Computed values

| Formula | System | Functional | Remark | Result |
|---|---|---|---|---|
| gaseous GeMe2 | name: dimethylgermanium | ωB97M-V without VV10//ωB97X-D3(BJ) | not checked against measurements; a structure keeps a stray imaginary mode | mean static electronic polarizability ⟨α⟩ 9.48 Å³ |
| AlH2Br adsorbed on Al-terminated Al3Ti(110) | - | rev-vdW-DF2 | this method missed its lab check on binding energies | harmonic Gibbs free energy of adsorption at 10 Pa and 200 °C -0.63 eV; harmonic Gibbs free energy of adsorption at 10 Pa and 300 °C -0.37 eV; harmonic Gibbs free energy of adsorption at 10 Pa and 400 °C -0.11 eV |
| a-Si<sub>3</sub>N<sub>4</sub> slab terminated by NH<sub>2</sub> (4.3 nm⁻²) and NH (4.3 nm⁻²) | SiH3(NSi2H6) adsorbed, 1.16 nm² cell | rev-vdW-DF2//r2SCAN+rVV10 | not checked against measurements; one patch of a glass that a learned potential made; the slab has a lower form | E<sub>ads</sub> of the molecule (negative = bound) -0.64 eV |
| gas-phase reaction MoO2Br2 + HOSiH2OSiH2OH → MoO2(OSiH2OSiH2OH)Br + HBr | path: proton relay through the neighboring OH; second reactant: a molecular model of a pair of neighbouring silanols; surface modeled: silica | PW6B95-D3(BJ) on a saddle from the learned potential OrbMol-v2 | not checked against measurements; DFT didn't confirm this saddle; the direct proton transfer may be lower | electronic energy change from the separated reactants to the transition structure on the singlet potential energy surface 32.2 kJ/mol |